Simulation summary

Within derived from the RPA on formation and cohesion (on r2SCAN's orbitals), Cu3HgS8 in R-3 is found to have a RPA-calculated energy of formation per atom of sulfur of -0.18 eV.
Within derived from the RPA on formation and cohesion (on r2SCAN's orbitals), beta-SnS is found to have a RPA-calculated energy of formation per atom of sulfur of -1.06 eV.
SnIn10S14 in Pm was studied in derived from the RPA on formation and cohesion (on r2SCAN's orbitals), where its RPA-calculated energy of formation per atom of sulfur equals -1.23 eV.